Computed values

formula, symmetry, case, theory, remark, result
Ga4Al3P7, R3, "O substituting for P (site 3 of 3), 1 in 21", DFT (LDA), doubtful, total magnetization of the cell 0.000 Bohr magnetons; max. atomic spin moment ms 0.000 Bohr magnetons
ScInMn₂O₆, R3, -, DFT (PBEsol), -, max. atomic spin moment ms 3.713 Bohr magnetons
D022 NbPd3, I4/mmm, "Ag substituting for Pd (site 1 of 2), 1 in 27", SevenNet-l3i5 (machine-learned potential), -, substitutional energy 0.95 eV
Co3CdN, Pm-3m, -, PBEsol+DMFT, -, maximum PM-phase persistent d-shell moment 0.723 Bohr magnetons; largest instantaneous d-shell moment m_inst 1.525 Bohr magnetons
Li2O, Fm-3m, "H substituting for O, 1 in 16", DFT (LDA), "doubtful: the moment doesn't fit the electron count, so bands are partly filled on this k-mesh", total magnetization of the cell 0.731 Bohr magnetons; max. atomic spin moment ms 0.009 Bohr magnetons
BaAgBi, P4/nmm, "(100) surface, 12.4 Å film", DFT (PBEsol), -, calculated band-gap energy 0.00 eV
YRuZn2, I4/mmm, "(100) surface, 6.0 Å film", DFT (r2SCAN), -, WF 4.17 eV
Cd₂Hg₃Zn₂Te₇, Cm, "neutral Zn vacancy (VZn) (site 1 of 2), 42-atom supercell, elemental reference states", DFT (PBEsol), -, formation enthalpy 2.01 eV
CsFeI₂Br, C2/m, -, HISS, doubtful: it relaxed to a cell whose proportions differ from the given one's by over 8%, orientationally averaged effective hole mass (harmonic average) 2.113 mₑ; max. atomic spin moment ms 3.671 Bohr magnetons
Sc₄AgZn₂Al, R-3m, -, DFT (r2SCAN), -, a-axis lattice constant 4.763 angstrom; unit cell dimension c 23.34 angstrom
Rb₂MnHgCl₆, R-3, "neutral Cl vacancy (VCl), cell size N_atoms = 30", DFT (r2SCAN), not the ground state, mean radial displacement of the defect's first coordination shell (positive outward) -0.979 angstrom; maximum host-atom displacement 1.949 angstrom
KBaHgSb, F-43m, -, hybrid DFT (HSE06), -, heat of formation -0.75 eV/atom
MnNi₂, -, "(001)-oriented slab, t_film ≈ 11 Å, surface ∥ parent {100}_cubic", DFT (PBEsol), -, density of states N(E) averaged over approximately EF ± 0.2 eV 1.028 states/eV per atom; degree of spin polarisation around EF 35.10 %; max. atomic spin moment ms 3.668 Bohr magnetons
RbK₂SnSb₃, Cm, "(010) facet, 6.5-Å-thick slab", DFT (r2SCAN), doubtful: it includes the strain energy of another functional's geometry, γ_surf 0.30 J/m^2
Mg3Ni2In2, R-3m, -, DFT (PBEsol), without LO-TO splitting, highest-frequency Γ mode without LO–TO splitting 306 1/cm
Hf5Ge3, P63/mcm, -, rev-vdW-DF2, -, density of states N(E) averaged over approximately EF ± 0.4 eV 0.490 states/eV per atom